Calculated properties

With r2SCAN+rVV10, we obtain for O on Se's site beside a vacancy of Se in the same plane in free-standing monolayer 2H-MoSe2 a most stable charge with Fermi level in mid gap of 0.00 e.
With detailed balance with unit sticking on r2SCAN+rVV10//rev-vdW-DF2, we obtain for CH3NC(CH3)NCH2 adsorbed on Co(0001) (remark: the same calculation in rev-vdW-DF2 missed its lab check on binding energies) a log10 of the desorption rate constant in s⁻¹ (200 °C) of -8.8, a log10 of the desorption rate constant in s⁻¹ (300 °C) of -4.0 and a log10 of the desorption rate constant in s⁻¹ (400 °C) of -0.7.
Calculations on the reaction O-H* + HfCp(NMe2)3 → O-Hf(NMe2)3* + CpH (HfCp(NMe2)3 = (cyclopentadienyl)tris(dimethylamido)hafnium) on a-Si2N2O (NH2: 1.7 nm⁻², OH: 3.4 nm⁻², NH: 3.4 nm⁻²) (1.18 nm² surface unit cell) with HSE06-D3(BJ)//r2SCAN+rVV10 (remark: not checked against measurements; its edge-sharing tetrahedra may be unusually reactive; one patch of a glass that a learned potential made; the slab has a lower form) yield a reaction energy (from the separated reactants to the separated products) of -0.84 eV.
With a mean-field microkinetic model on optB88-vdW//rev-vdW-DF2 (worse than guessing on published processes), we obtain for thermally activated ALD of Ir on the (111) face of iridium by dosing (EtCp)Ir(1,3-CHD) and then N2O (doses: 10 Pa for 2 s then 100 Pa for 10 s, with 5 s purges, chd: 1,3-cyclohexadiene) (remark: this model missed its lab check; the model has no sink for the precursor's carbon, so any that stays limits growth; no growth of Ir, with solid C favoured; that may be false, as this functional puts deposition too far uphill) a net Ir growth per cycle (100 °C) of 0.00 atoms/nm² and a net Ir growth per cycle (200 °C) of 0.00 atoms/nm².
With HISS, we obtain for substitutional F at the O site in a-InGaZnO with In:Ga:Zn = 1:4:1 (3-fold O site, pre-defect distances 1.83/1.87 Å to Ga and 2.25 Å to In) (remark: a learned potential made the glass; not checked against measurements; one site in one model) a transition level below conduction band (+1/-1) of -0.32 eV.
Calculations on the gas-phase reaction Al(CH3CH(CH3)O)(N(CH3)2)2 → Al(CH3CH(CH2)O)(N(CH3)2) + HN(CH3)2 with ωB97M-V//PBE0-D3(BJ) in PySCF (remark: this method missed its lab check on main-group barriers; the saddle lies below the separated products) yield an activation enthalpy at 298 K (one step) of 162.8 kJ/mol.
Calculations on a Tc atom occupying a Ga lattice site in monoclinic ZnGaInO4 [P2/m] (Ga and Zn ordered in rows, charge +2, spin 1, about Cs symmetry, nucleus: O with 1 Tc at 1.94 Å and 3 In at 2.25 to 2.31 Å, 1.94 Å from the atom with the most spin) with hybrid DFT (HSE06) yield a net p spin on the atom (in its PAW sphere) of 0.066 electrons.
With r2SCAN-D4//ωB97X-D3(BJ), we obtain for the gas-phase dissociative electron attachment e⁻ + Mo(SiH3)F5 → Mo(SiH3)F4 + F⁻ (remark: not checked against measurements) a thermochemical threshold energy at 0 K of 0.57 eV.
With detailed balance with unit sticking on rev-vdW-DF2, we obtain for AlCl3 adsorbed on Al/Co-terminated CoAl(110) (remark: this method missed its lab check on binding energies; some starts fell apart, so it may be short-lived) a log10 of the desorption rate constant in s⁻¹ (200 °C) of -3.9, a log10 of the desorption rate constant in s⁻¹ (300 °C) of -0.4 and a log10 of the desorption rate constant in s⁻¹ (400 °C) of 2.0.
Calculations on a free-standing (001) film of 12 cation layers cut from polar orthorhombic (Pca21) Hf0.5Zr0.5O2 (polar axis c, Hf and Zr in alternate planes, 1×2 cell, with 1 × (O²⁻ added on the positive face and O²⁻ taken off on the negative face) per 53 Å² cell) with r2SCAN+rVV10 (remark: not checked against measurements) yield a surface stress along the cell's 5.04 Å edge (positive if tensile) of 0.36 N/m, a surface stress perpendicular to the cell's 5.04 Å edge (positive if tensile) of 2.02 N/m and a magnitude of the shear surface stress along the cell's 5.04 Å edge of 0.46 N/m.
Calculations on an O atom (neighbours Zn at 1.97 Å (which has 4 O), Zn at 1.99 Å (4 O), Zn at 2.01 Å (4 O), Zn at 2.03 Å (4 O)) in amorphous In-Ga-Zn-O (In:Ga:Zn = 1:1:4) (quenched structure 3, no defects) with r2SCAN ΔSCF (remark: not checked against measurements; a learned potential made the glass) yield a core-level O 1s binding-energy shift (relative to its element's mean in the defect-free film) of -0.48 eV.
Calculations on the gas-phase protolysis Al(CH3CH(CH3)O)(CH3)2 + N2H4 → Al(NH2NH)(CH3)2 + CH3CH(CH3)OH with collision-limit rate theory on ωB97M-V//ωB97X-D3(BJ) (remark: this method missed its lab check on rates; no saddle was found, and the real rate may be far lower) yield a log10 of an upper bound on the rate constant in cm³ molecule⁻¹ s⁻¹ (100 °C, high-pressure limit) of -15.8, a log10 of an upper bound on the rate constant in cm³ molecule⁻¹ s⁻¹ (200 °C, high-pressure limit) of -14.3, a log10 of an upper bound on the rate constant in cm³ molecule⁻¹ s⁻¹ (300 °C, high-pressure limit) of -13.2 and a log10 of an upper bound on the rate constant in cm³ molecule⁻¹ s⁻¹ (400 °C, high-pressure limit) of -12.5.
With r2SCAN+rVV10, we obtain for CO2(ads) on bare cubic-phase TaN(100), distorted (intact molecule, surface coverage 0.65 nm^-2) (remark: the thin slab distorts; the surface is metastable, as it has a lower form; a bond of the surface opens) a shortest bond from adsorbate C to surface Ta of 2.27 Å, a shortest bond from adsorbate O to surface Ta of 1.97 Å, a shortest bond from adsorbate C to surface N of 1.41 Å and a largest change in C-O bond length on adsorption of 0.213 Å.
Calculations on W(CO)6 on the clean, siloxane-closed (0001) surface of α-quartz SiO2 (intact molecule, surface coverage 0.70 nm^-2) with rev-vdW-DF2//r2SCAN+rVV10 (remark: not checked against measurements) yield an adsorption energy (negative if bound) of -0.30 eV.
Calculations on (benzene)(1,3-cyclohexadiene)ruthenium adsorbed on amorphous HfO2 with 6.7 OH/nm² (1.19 nm² surface unit cell) with transition-state theory on r2SCAN+rVV10 (remark: not checked against measurements; one patch of a glass that a learned potential made) yield a Arrhenius activation energy of molecular desorption (250 °C) of 1.12 eV, a log10 of the prefactor of molecular desorption in s⁻¹ (250 °C) of 17.7, a log10 of the rate constant of molecular desorption in s⁻¹ (150 °C) of 4.3, a log10 of the rate constant of molecular desorption in s⁻¹ (250 °C) of 6.9, a log10 of the rate constant of molecular desorption in s⁻¹ (350 °C) of 8.6 and a log10 of the rate constant of molecular desorption in s⁻¹ (450 °C) of 9.8.
Calculations on the gas-phase dissociation InMe3(py)⁺ → InMe2(py)⁺ + CH3 (py: pyridine) with ωB97M-V//ωB97X-D3(BJ) (remark: not checked against measurements) yield a dissociation energy at 0 K of 0.39 eV.
Calculations on aqueous-phase rupture of the Si–O linkage in Si(OSiH3)F2-OSiH3, a cluster mimicking SiO2, by a pair of HF molecules (1 M pre-complexed etchant, +3 explicit H2O, associative route) with ωB97M-V/SMD//B3LYP-D4 (remark: this method missed its lab check) yield an electronic energy of the product complex relative to the separated reactants of -65.7 kJ/mol.
Calculations on the band of the bend of SiH bonded to Ge and two Si (2 modes per cell) at the reacting site after the step Cl* + H* → HCl(g) (at two bonded surface atoms (Ge-Cl and Ge-H)) on Si(110) covered with hydrogen except at the reacting site (1.3 nm² supercell) with DFT (PBEsol) (remark: not checked against measurements; the product may have lower forms; rough, from few k-points) yield an infrared intensity (per cell, summed over both in-plane directions) of 450 km/mol.
Calculations on the aqueous cleavage of the Si-O bond of Si(OSiH3)(OH)2-OSiH3 (a cluster model of SiO2) by two HF (3 further explicit waters, etchant at 1 mol/L, its parts already together, associative path) with ωB97M-V/SMD//B3LYP-D4 (remark: this method missed its lab check) yield a Gibbs energy of the reactant complex relative to the separated reactants (25 °C) of 31.1 kJ/mol, a Gibbs energy of the first transition state relative to the separated reactants (Si-F forms and H transfer, 25 °C) of 60.6 kJ/mol, a Gibbs energy of the first intermediate relative to the separated reactants (adduct, 25 °C) of 45.8 kJ/mol, a Gibbs energy of the second intermediate relative to the separated reactants (adduct, 25 °C) of 42.8 kJ/mol, a Gibbs energy of the third transition state relative to the separated reactants (Si-O breaks, 25 °C) of 44.0 kJ/mol and a Gibbs energy of the product complex relative to the separated reactants (25 °C) of 18.6 kJ/mol.
With DD-r2SCAN, we obtain for a missing Si atom neighboring a Ga atom occupying a Si lattice site in zinc-blende Si0.5Ge0.5 (ordered alloy, total magnetic moment 0 μB for q = -1 and 1 μB for q = -2) (remark: the same atoms are lower as another defect; the spin is unsure; the pair isn't bound at some charges; from an extrapolated curve; such barriers missed their lab check, and real ones can be far lower) a classical capture barrier from the configuration-coordinate curves (electron capture at charge -1) of 0.28 eV.
With HSE06 ΔSCF on r2SCAN+rVV10 geometries, we obtain for a Cl atom (bonded to Ge of the surface) of reacted ClF3 (split into Cl (on Ge) and 3 × F (on Ge)) on clean Ge(100)-p(2×2) with buckled dimers (θ = 0.78 nm⁻²) (remark: not checked against measurements; other products may be lower) a core-level Cl 2p3/2 binding-energy shift (relative to Cl bonded to 3 F in gaseous ClF3) of -10.12 eV.
With hybrid DFT (HSE06), we obtain for Mo-site Cr in free-standing 2H-MoTe2 single layer (remark: such values missed their lab check) a transition level above valence band (+1/0) of -0.11 eV, a transition level below conduction band (+1/0) of 1.68 eV, a transition level relative to the vacuum level (+1/0) of -5.32 eV, a transition level above valence band (0/-1) of 1.10 eV, a transition level below conduction band (0/-1) of 0.47 eV and a transition level relative to the vacuum level (0/-1) of -4.11 eV.
Calculations on tricarbonyl(trimethylenemethane)ruthenium adsorbed on a full inhibitor layer of 2,2,6,6-tetramethyl-3,5-heptanedione (enol) (bound by Hthd + NH2* → C11H19O2* + NH3; 1.7 per nm²), less one molecule per cell, on amorphous Si3N4 surface with 4.3 NH2 nm⁻² and 4.3 NH nm⁻² (1.16 nm² surface unit cell) with transition-state theory on rev-vdW-DF2//r2SCAN+rVV10 (remark: not checked against measurements; one patch of a glass that a learned potential made; the reference layer relaxed to a lower form; the slab has a lower form; with estimated vibrations) yield a Arrhenius activation energy of molecular desorption (250 °C) of 0.51 eV, a log10 of the rate constant of molecular desorption in s⁻¹ (150 °C) of 11.4 and a log10 of the rate constant of molecular desorption in s⁻¹ (250 °C) of 12.6.
Calculations on N on As's site next to a vacancy of Ga in zinc-blende GaAs [F-43m] (charge -1, spin 1, about Cs symmetry, nucleus: As with 4 Ga at 2.45 to 2.48 Å, 4.08 Å from the atom with the most spin, mean of 2 alike) with hybrid DFT (HSE06) (remark: the isotropic part lacks core polarization; in a test radical the isotropic part was over 25% off the all-electron value) yield a principal ⁷⁵As hyperfine value (smallest in size) of 1.11 MHz, a principal ⁷⁵As hyperfine value (middle in size) of 1.66 MHz and a principal ⁷⁵As hyperfine value (largest in size) of 27.4 MHz.
Calculations on COOH(ads) on IrAl(110) with Al/Ir termination with rev-vdW-DF2 (remark: this method missed its lab check) yield a formation energy (against H2O(g), CH4(g) and H2(g)) of 0.81 eV.
With DFT (r2SCAN), we obtain for aluminum-on-titanium-site plus titanium monovacancy pair in orthorhombic TiAl2 [Cmmm] (in the setting with a < b) (remark: not checked against measurements; uses lower magnetic states in which it wasn't relaxed) a migration volume (along c) of 4.4 Å³, a Vineyard attempt frequency (along c) of 120 THz and a magnitude of the saddle's imaginary frequency (along c) of 3.1 THz.
With LC-ωPBE-D3(BJ)/SMD//B3LYP-D4, we obtain for the aqueous cleavage of the Si-O bond of Si(OH)2-O in the ring Si(OH)2O(SiH2O)3 (a cluster model of SiO2) by water (helped by H3PO4) (with 3 extra explicit water molecules and 1 M etchant, via an associative route other than the lowest route identified) (remark: this method missed its lab check) a Gibbs energy barrier at 25 °C (largest rise from the reactants or any minimum reached first) of 87.6 kJ/mol.
Calculations on the reaction NbI* → Nb* + I* on Si-terminated NbSi2(10-12) with rev-vdW-DF2 (remark: this method missed its lab check) yield an activation barrier from the adsorbed reactant of 0.78 eV.
Calculations on N substituting for one Si atom in the topmost atomic layer of Si-terminated C54 TiSi2(111) (nitrogen atom shifts off its nominal site on relaxing, crystal axes a < b < c) with rev-vdW-DF2 (remark: this method missed its lab check on pure metals; the clean surface is partly reconstructed) yield a substitution energy (N taken from gaseous NH3 minus 3/2 H2, Si returned to solid Si) of 0.36 eV.
With ωB97M-V/SMD//B3LYP-D4, we obtain for Si–O bond scission in Si(OH)2F-OSiH3, a molecular model of SiO2, via acidic hydrolysis with H3O⁺ in water (2 additional explicit water molecules, 1 M etchant, associative mechanism) (remark: this method missed its lab check; probably too high, as the hydronium must stay beside the bond) an electronic energy of the reactant complex relative to the separated reactants of -31.5 kJ/mol, an electronic energy of the first transition state relative to the separated reactants (Si-O forms and H transfer) of 18.4 kJ/mol, an electronic energy of the first intermediate relative to the separated reactants (adduct) of 13.9 kJ/mol, an electronic energy of the second intermediate relative to the separated reactants (adduct) of 1.4 kJ/mol, an electronic energy of the third transition state relative to the separated reactants (Si-O breaks) of 7.9 kJ/mol and an electronic energy of the product complex relative to the separated reactants of -13.1 kJ/mol.
With DFT (r2SCAN), we obtain for H-doped SnO2 (P42/mnm, 3.12% of O sites substituted, 1.7×10²¹ cm⁻³) (periodic dopants in charge state q = 0, undoped lattice parameters from r2SCAN, w/o SOC) (remark: the same calculation in HSE06 missed its lab check; the Fermi level is uncertain) a Fermi level above the valence band edge of 3.255 eV and a rise of the absorption edge of 1.705 eV.
Calculations on the reaction S-S + HF → S-F + H-S of one molecule with one S-S bond in glassy GeS2 (at one 2.06 Å bond picked for a low transition state, with the attacked S bonded to 2 S, and the leaving S to 1 S and 1 Ge at an angle of 96° to the bond) with r2SCAN on r2SCAN+rVV10 geometries (remark: not checked against measurements; a learned potential made the glass) yield an energy of the molecule beside the bond before it reacts (relative to the free gas and the empty glass) of -0.23 eV.